Calculated properties

* BHCl$_{2}$_ads on molybdenum (111): detailed balance with unit sticking on rev-vdW-DF2 (remark: this method missed its lab check on binding energies) log10 k$_{des}$ (s⁻¹) at 200 °C -9.4, log10 k$_{des}$ (s⁻¹) at 300 °C -4.9, log10 k$_{des}$ (s⁻¹) at 400 °C -1.8
* Ru(cymene)(chd) adsorbed on Ru(0001), chd: 1,3-cyclohexadiene, cymene: p-cymene: detailed balance with unit sticking on rev-vdW-DF2 (remark: this method missed its lab check on binding energies) log10 k$_{des}$ (s⁻¹) at 200 °C -1.5, log10 k$_{des}$ (s⁻¹) at 300 °C 2.0, log10 k$_{des}$ (s⁻¹) at 400 °C 4.4
* MoOI–MoSi$_{2}$(110) adsorption system (tetragonal substrate, molybdenum/silicon surface termination): detailed balance with unit sticking on r²SCAN+rVV10//rev-vdW-DF2 (remark: the same calculation in rev-vdW-DF2 missed its lab check on binding energies) log10 k$_{des}$ (s⁻¹) at 200 °C -39.3, log10 k$_{des}$ (s⁻¹) at 300 °C -29.2, log10 k$_{des}$ (s⁻¹) at 400 °C -22.1